{"formula": "Ba4TiTa3O12", "sg": "P4/mmm", "xc": "r²SCAN", "minimum plasma energy over polarizations [eV]": 2.96, "middle principal plasma frequency normalised by the highest": 1, "planar-surface αs [%]": 48, "visible light transmission (VLT) at 10 nm film thickness [%]": 95, "localised surface plasmon Q factor (−ε1/ε2) for 633 nm light": 0.00, "reflectance at 633 nm [%]": 18}
{"formula": "Ti2Co2SnTe", "sg": "P-4m2", "case": "(100) surface, no spin", "xc": "r2SCAN+rVV10", "remark": "may be polar", "surface energy σ [J/m²]": 2.13}
{"formula": "CuAlTeSe", "sg": "Cc, #9", "case": "carriers: electrons", "xc": "PBEsol, with the gap widened to HSE06's", "optical dielectric constant ε∞ with the gap opened to match HSE06": 7.4, "total (electronic + ionic) dielectric constant with the gap shifted to that of HSE06": 9.2}
{"formula": "half-Heusler LaPdBi", "case": "temperature: 300, bands: hse06, carriers: holes, doping: 19", "xc": "perturbation theory (r2SCAN)", "clamped-ion permittivity ε∞ used for AMSET transport calculations": 19.3}
{"formula": "TaW3C4", "sg": "P-6m2, #187", "xc": "G₀W₀@r2SCAN", "G0W0 quasiparticle lifetime of electrons 2 eV above the Fermi level [fs]": 15.4, "inelastic mean free path (IMFP) of 2 eV electrons from G₀W₀ [nm]": 7.3, "inelastic mean free path (IMFP) of 5 eV electrons from G₀W₀ [nm]": 1.6, "G0W0 hole lifetime at 2 eV [fs]": 7.2, "hole IMFP at 2 eV (G0W0) [nm]": 2.0}
{"formula": "MgSn4Te5", "sg": "C2/m, #12", "case": "temperature: 600, bands: hse06, carriers: holes, doping: 19", "xc": "r2SCAN's bands fitted to HSE06's (with spin-orbit coupling)", "SOC-included HSE06 gap of the input bands [eV]": 0.26}
{"formula": "Sr3Ge2P2", "sg": "P21/m", "xc": "r2SCAN+rVV10", "shear elastic modulus [GPa]": 18, "elastic modulus [GPa]": 47}
{"formula": "HfNb6Mo5", "sg": "P3m1, #156", "xc": "r²SCAN", "enthalpy of formation [eV per atom]": -0.08}
{"formula": "Ni3CuSi4", "sg": "Pm, #6", "xc": "r²SCAN", "net magnetic moment μ [μ_B/atom]": 0.00}
{"formula": "Sb4TeSe5", "sg": "R3m, #160", "xc": "Meep, on r2SCAN+rVV10 with the gap of HSE06", "365 nm extinction ratio as a wire-grid polarizer [dB]": 36.5, "WGP transmittance at 365 nm [%]": 71}
{"formula": "Sc2AlB6", "sg": "P6/mmm, #191", "xc": "r²SCAN", "K0 [GPa]": 199}
{"formula": "barium metaniobate", "sg": "Pbam, #55", "xc": "HSE06", "enthalpy of formation [eV per atom]": -2.96}
{"formula": "Rb6CaF8", "sg": "Fm-3m, #225", "xc": "r2SCAN, at 300 K with vibrations", "vibrationally corrected r²SCAN volume at 300 K [A^3/atom]": 23.62}
{"formula": "Sc4Rh3Ir", "sg": "P4/mmm", "case": "(101) surface", "xc": "r²SCAN", "work function φ [eV]": 3.62}
{"formula": "ScMgB4", "sg": "Immm", "case": "spin-orbit: if heavy", "xc": "r²SCAN", "r2SCAN square-wire resistivity ρ (w = 8 nm, T = 300 K, any SOC correction included) [uOhm cm]": 28.3}
{"formula": "WBO3", "sg": "P6_3/m, #176", "xc": "r2SCAN+U", "remark": "without scattering by spins", "lattice thermal conductivity along the a axis at 300 K from the Boltzmann transport equation with r2SCAN+U [W/(m K)]": 15.51, "r2SCAN+U phonon thermal conductivity in the b direction at 300 K from the Boltzmann transport equation [W/(m K)]": 15.51, "κph ∥ c (300 K, BTE, r2SCAN with Hubbard U) [W/(m K)]": 26.68, "maximum directional κL at 300 K from the r2SCAN+U phonon Boltzmann transport equation [W/(m K)]": 26.68, "average lattice thermal conductivity of the isotopically pure crystal at 300 K (BTE, r2SCAN+U) [W/(m K)]": 19.58}